DFT results

Q: What does r2SCAN-L give for B2 cobalt aluminide?
A: The density of states within about 0.2 eV of the Fermi level is 0.437 states/eV per atom and the mean Fermi velocity is 2.750 10⁵ m/s.